We ran PBEsol on Se substituting for P (site 3 of 3) in Ga6P5As (space group P-4m2) (1 in 20) and found that its substitution energy E_sub is 0.69 eV.
We ran optB88-vdW on an Au-on-Co substitution (AuCo) in Al5CoSc (space group P4/mmm) (1/4 substitution) (remark: doubtful: it includes the strain energy of another functional's geometry) and found that its substitution energy E_sub is 0.89 eV.